DFT results

Calculations on the Ti_Cr defect in rock-salt CrN [No. 225] (1 out of 16) with PBEsol+DMFT (remark: not the ground state) yield a maximum PM-phase persistent d-shell moment of 2.657 μB and a maximum equal-time d-shell moment of 2.918 μB.
Calculations on Ti3SiO [No. 63] with PBEsol+DMFT yield a maximum PM-phase persistent d-shell moment of 0.099 μB and a maximum equal-time d-shell moment of 1.614 μB.
Calculations on the Nb_Ge defect in Sr2GeO4 [No. 14] (1 out of 4) with PBEsol+DMFT yield a maximum PM-phase persistent d-shell moment of 0.871 μB and a maximum equal-time d-shell moment of 1.518 μB.
With PBEsol+DMFT, we obtain for Ti6Pb2O [P-3m1] a maximum PM-phase persistent d-shell moment of 0.316 μB, a maximum equal-time d-shell moment of 1.678 μB and a mass enhancement m*/m of 1.388.
Calculations on BaSrCoWO6 [No. 216] with PBEsol+DMFT (remark: not the ground state) yield a maximum PM-phase persistent d-shell moment of 2.840 μB and a maximum equal-time d-shell moment of 2.877 μB.
With PBEsol+DMFT, we obtain for Sc substituting for V in 1T-VSe2 [P-3m1] (1 in 9) a maximum PM-phase persistent d-shell moment of 0.678 μB and a maximum equal-time d-shell moment of 1.956 μB.
Calculations on the (001) surface of NiPt [I41/amd] (7.6 Å film) with PBEsol+DMFT yield a maximum PM-phase persistent d-shell moment of 0.451 μB, a maximum equal-time d-shell moment of 1.068 μB and a mass enhancement m*/m of 1.780.
Calculations on HfTiAu10Zn8 [I4/mmm] with PBEsol+DMFT yield a maximum PM-phase persistent d-shell moment of 0.840 μB, a maximum equal-time d-shell moment of 1.779 μB and a mass enhancement m*/m of 1.392.